Q: What does rev-vdW-DF2 give for atomically adsorbed hydrogen on Cl-covered Al3Ti(110) (Al-terminated, initial Cl coverage 11.4 per nm²) (supercell area of 1.4 nm²) (remark: the surface itself rearranges; the layer rearranges into a lower form than its reference; an adsorbed state may be short-lived; the layer has a lower arrangement that the search missed; may include a further rebuilding of the surface)?
A: The shortest H–Al bond length between adsorbate and surface is 1.80 angstrom and the shortest H–Ti bond length between adsorbate and surface is 1.88 angstrom.